Simulation summary

| Compound | Space group | System | Functional | Remark | Result | experiment |
|---|---|---|---|---|---|---|
| CoPdNi₂Ge₄ | Pm | (001) plane strained biaxially by -2.4% | r2SCAN+rVV10 | - | near-Fermi-level density of states (DOS, window half-width ≈ 0.2 eV) 0.306 states/eV per atom | - |
| Ga2NAs | P3m1 | +1.2% biaxial strain in the (0001) plane | r2SCAN | - | near-Fermi-level density of states (DOS, window half-width ≈ 0.2 eV) 0.119 states/eV per atom | - |
| ZrCd₃ | I4/mmm | with the lattice vectors of ZrAl₃ | PBEsol | - | near-Fermi-level density of states (DOS, window half-width ≈ 0.2 eV) 0.646 states/eV per atom | - |
| VNbSe₄ | P6̄m2 | - | LDA | - | near-Fermi-level density of states (DOS, window half-width ≈ 0.2 eV) 0.783 states/eV per atom; spin polarisation near the Fermi level -12.44 %; max. atomic spin moment ms 0.621 μB | - |
| B2 NiTi | Pm3̄m | - | r2SCAN | - | near-Fermi-level density of states (DOS, window half-width ≈ 0.2 eV) 1.272 states/eV per atom; ⟨vF⟩ 3.567 10⁵ m/s | - |
| hcp Tm | P63/mmc | +3% biaxial strain in the (0001) plane, other dimensions held | LDA | doubtful: the result may have an error that comes from the set-up or the analysis | near-Fermi-level density of states (DOS, window half-width ≈ 0.2 eV) 10.79 states/eV per atom; ⟨vF⟩ 0.335 10⁵ m/s; spin polarisation near the Fermi level -90.61 % | - |
| NiCu₃ | R3̄m | (0001) plane strained biaxially by -1% | PBE | - | near-Fermi-level density of states (DOS, window half-width ≈ 0.2 eV) 0.526 states/eV per atom; ⟨vF⟩ 5.374 10⁵ m/s; ΔE vs. the undeformed cell 2.998 meV/atom | - |
| ordered W₀.₅Mo₀.₅N | Pmm2 | shear strain of +4.5% between the [001] and [100] directions | r2SCAN | - | near-Fermi-level density of states (DOS, window half-width ≈ 0.2 eV) 0.509 states/eV per atom | - |
| full-Heusler MnPd₂Ge | - | (001) plane strained biaxially by +3% | LDA | - | near-Fermi-level density of states (DOS, window half-width ≈ 0.2 eV) 0.621 states/eV per atom; ⟨vF⟩ 4.504 10⁵ m/s; spin polarisation near the Fermi level -19.63 %; max. atomic spin moment ms 3.632 μB | - |
| ordered ZnS₀.₅Se₀.₅ | P4/mmm | pressure: 2 GPa | LDA | - | near-Fermi-level density of states (DOS, window half-width ≈ 0.2 eV) 0.240 states/eV per atom; ⟨vF⟩ 4.303 10⁵ m/s | - |
| RuCoAl₂ | P4/mmm | under uniaxial strain of +2% in the [110] direction, other dimensions fixed | PBEsol | - | near-Fermi-level density of states (DOS, window half-width ≈ 0.2 eV) 0.616 states/eV per atom; ⟨vF⟩ 3.933 10⁵ m/s; ΔE vs. the undeformed cell 4.790 meV/atom; σ_uniaxial (tensile > 0) 6.218 GPa | - |
| WSnS₄ | - | sheet | PBEsol+SOC | doubtful | near-Fermi-level density of states (DOS, window half-width ≈ 0.2 eV) 0.273 states/eV per atom | - |
| KTiSe₂ | R3m | - | LDA | - | near-Fermi-level density of states (DOS, window half-width ≈ 0.2 eV) 0.790 states/eV per atom; ⟨vF⟩ 2.428 10⁵ m/s; max. atomic spin moment ms 0.000 μB | - |
| TaWGe2 | R-3m | - | RPBE | - | near-Fermi-level density of states (DOS, window half-width ≈ 0.2 eV) 0.848 states/eV per atom; ⟨vF⟩ 3.797 10⁵ m/s | - |
| VMoS₄ | - | sheet | PBE | - | near-Fermi-level density of states (DOS, window half-width ≈ 0.2 eV) 0.365 states/eV per atom; spin polarisation near the Fermi level 18.15 %; max. atomic spin moment ms 0.594 μB | - |
| AcH₂ | Fm3̄m | -0.75% uniaxial strain parallel to [111] | WC | - | near-Fermi-level density of states (DOS, window half-width ≈ 0.2 eV) 0.308 states/eV per atom; ⟨vF⟩ 5.599 10⁵ m/s | - |
| delta-WN | P-6m2 | -1.5% biaxial strain in the (11-20) plane | revPBE | - | near-Fermi-level density of states (DOS, window half-width ≈ 0.2 eV) 0.510 states/eV per atom; ⟨vF⟩ 7.006 10⁵ m/s; ΔE vs. the undeformed cell 11.01 meV/atom; mean biaxial stress (tension positive) -11.69 GPa | - |
| Ir2NiSi6 | I4/mmm | - | LDA (VWN) | - | near-Fermi-level density of states (DOS, window half-width ≈ 0.2 eV) 0.271 states/eV per atom | - |
| hcp Ag | P63/mmc | +2.4% biaxial strain in the (10-10) plane | optB88-vdW | - | near-Fermi-level density of states (DOS, window half-width ≈ 0.2 eV) 0.280 states/eV per atom; ⟨vF⟩ 13.97 10⁵ m/s; mean biaxial stress (tension positive) 2.966 GPa | - |
| ScTaO₂ | Pnnm | (100) plane strained biaxially by +1% | PBEsol | - | near-Fermi-level density of states (DOS, window half-width ≈ 0.2 eV) 0.299 states/eV per atom; ΔE vs. the undeformed cell 3.012 meV/atom; mean biaxial stress (tension positive) 5.132 GPa | - |
| A7 Sb | - | - | LDA | doubtful | near-Fermi-level density of states (DOS, window half-width ≈ 0.2 eV) 0.087 states/eV per atom | - |
| Hf₂MoN₃ | P3̄m1 | - | PBEsol | - | near-Fermi-level density of states (DOS, window half-width ≈ 0.2 eV) 0.438 states/eV per atom | - |
| L12 VPt₃ | - | - | r2SCAN+rVV10 | - | near-Fermi-level density of states (DOS, window half-width ≈ 0.2 eV) 0.944 states/eV per atom; spin polarisation near the Fermi level 63.97 %; max. atomic spin moment ms 1.675 μB | VPt3 (phase not stated): ordered moment 1 μB (for V, 1.7 K, atomically ordered) |
| Ti₂Sb | I4/mmm | - | PBE | - | near-Fermi-level density of states (DOS, window half-width ≈ 0.2 eV) 0.956 states/eV per atom | - |
| Li2PtC2 | P-3m1 | - | PBE | doubtful | near-Fermi-level density of states (DOS, window half-width ≈ 0.2 eV) 0.019 states/eV per atom | - |
| Nb2CN | R-3m | +1% biaxial strain in the (10-10) plane | r2SCAN | - | near-Fermi-level density of states (DOS, window half-width ≈ 0.2 eV) 0.290 states/eV per atom; ⟨vF⟩ 7.653 10⁵ m/s | - |
| Cu₇In₃ | C2 | with the lattice vectors of Ag₇In₃ | PBE | - | near-Fermi-level density of states (DOS, window half-width ≈ 0.2 eV) 0.344 states/eV per atom | - |
| NbSSe | - | sheet, -1.5% biaxial strain in its plane | GFN1-xTB (tight binding) | - | near-Fermi-level density of states (DOS, window half-width ≈ 0.2 eV) 1.505 states/eV per atom; ΔE vs. the undeformed cell 2.803 meV/atom; average in-plane stress (tensile positive) -1.087 N/m | - |
| Hf₂Nb | P3̄m1 | - | SCAN | - | near-Fermi-level density of states (DOS, window half-width ≈ 0.2 eV) 0.857 states/eV per atom | - |
| TaAgCo2 | P4/mmm | on the lattice of TaRuCo2 | PBEsol | doubtful | near-Fermi-level density of states (DOS, window half-width ≈ 0.2 eV) 0.291 states/eV per atom | - |
| ordered Ge₀.₅Si₂Sn₀.₅C₂ | Imm2 | - | PBE+D3(BJ) | - | near-Fermi-level density of states (DOS, window half-width ≈ 0.2 eV) 0.094 states/eV per atom | - |
| PdO₂ | P4₂/mnm | pressure: 2 GPa | PBE | - | near-Fermi-level density of states (DOS, window half-width ≈ 0.2 eV) 0.827 states/eV per atom | - |